{"compound": "α-quartz SiO2(10-10) with 7.6 vicinal silanols per nm²", "system": "band of the Si-O stretch of OH bonded to Hf and Si (2 modes per cell) at the reacting site after the step O-H* + HfCl4 → O-HfCl3* + HCl, 1.3 nm² cell", "method": "rev-vdW-DF2", "remark": "such values missed their lab check in r2SCAN+rVV10; the product may have lower forms", "intensity-weighted band centre (harmonic) [cm-1]": 861}